Calculated properties

hexagonal lanthanum oxide nitrate [P6̄2c] by r2SCAN => calculated band gap 2.1 eV
ZrFeGe2 [Pbam] by r2SCAN => calculated band gap 0.0 eV